Q: What does DFT-r2SCAN give for Ni2HfGa in No. 225?
A: The cohesive energy is 5.19 eV per atom.

In experiments on SrTiO3 (Pm-3m), the band gap is 3.25 eV (perovskite, indirect).
Task: estimate the HSE06+D3 result for cubic SrTiO3 in Pm-3m.
Answer: computed band gap 3.42 eV